Calculated properties

We ran r²SCAN+rVV10 on AuTe2S (P-1) and found that its Drude plasma energy ħΩ_p is 3.00 eV, its root-mean-square Fermi velocity is 5.34 ×10⁵ m/s, its ρ0λ product is 31.7 ×10⁻¹⁶ Ω m², its minimum plasma energy ħω_p is 1.82 eV, its maximum plasma frequency is 4.46 eV and its figure of merit ρλ along the optimal transport axis is 16.1 ×10⁻¹⁶ Ω m². We ran DFT-r2SCAN on Hf5Mn4Zn (P4/mmm) and found that its Drude plasma energy ħΩ_p is 3.62 eV, its root-mean-square Fermi velocity is 3.14 ×10⁵ m/s, its ρ0λ product is 13.1 ×10⁻¹⁶ Ω m², its minimum plasma energy ħω_p is 2.67 eV, its maximum plasma frequency is 4.02 eV and its figure of merit ρλ along the optimal transport axis is 10.7 ×10⁻¹⁶ Ω m². We ran DFT-r2SCAN on Y2PdSn6 (Cmmm) and found that its Drude plasma energy ħΩ_p is 4.44 eV, its root-mean-square Fermi velocity is 7.81 ×10⁵ m/s, its ρ0λ product is 20.5 ×10⁻¹⁶ Ω m², its minimum plasma energy ħω_p is 2.92 eV, its maximum plasma frequency is 5.38 eV and its figure of merit ρλ along the optimal transport axis is 14.4 ×10⁻¹⁶ Ω m². When Pd14NbSc (P4/mmm) is calculated with DFT-r2SCAN, the Drude plasma energy ħΩ_p is 3.72 eV, the root-mean-square Fermi velocity is 2.88 ×10⁵ m/s, the ρ0λ product is 12.5 ×10⁻¹⁶ Ω m², the minimum plasma energy ħω_p is 3.27 eV, the maximum plasma frequency is 3.92 eV and the figure of merit ρλ along the optimal transport axis is 11.7 ×10⁻¹⁶ Ω m². We ran DFT-r2SCAN on InRh2Y (P4/mmm) and found that its Drude plasma energy ħΩ_p is 3.54 eV, its root-mean-square Fermi velocity is 4.01 ×10⁵ m/s, its ρ0λ product is 17.6 ×10⁻¹⁶ Ω m², its minimum plasma energy ħω_p is 2.63 eV, its maximum plasma frequency is 3.92 eV and its figure of merit ρλ along the optimal transport axis is 14.4 ×10⁻¹⁶ Ω m². We ran DFT-r2SCAN on PdBiSe (P3m1) and found that its Drude plasma energy ħΩ_p is 5.44 eV, its root-mean-square Fermi velocity is 8.03 ×10⁵ m/s, its ρ0λ product is 14.2 ×10⁻¹⁶ Ω m², its minimum plasma energy ħω_p is 4.59 eV, its maximum plasma frequency is 5.81 eV and its figure of merit ρλ along the optimal transport axis is 12.5 ×10⁻¹⁶ Ω m². We ran r²SCAN+rVV10 on InHgPuSb (Pmmm) and found that its Drude plasma energy ħΩ_p is 2.19 eV, its root-mean-square Fermi velocity is 2.60 ×10⁵ m/s, its ρ0λ product is 36.4 ×10⁻¹⁶ Ω m², its minimum plasma energy ħω_p is 2.12 eV, its maximum plasma frequency is 2.31 eV and its figure of merit ρλ along the optimal transport axis is 32.5 ×10⁻¹⁶ Ω m². We ran DFT-r2SCAN on NbCoAu (Cmcm) and found that its Drude plasma energy ħΩ_p is 2.48 eV, its root-mean-square Fermi velocity is 2.53 ×10⁵ m/s, its ρ0λ product is 22.9 ×10⁻¹⁶ Ω m², its minimum plasma energy ħω_p is 1.93 eV, its maximum plasma frequency is 2.85 eV and its figure of merit ρλ along the optimal transport axis is 18.4 ×10⁻¹⁶ Ω m².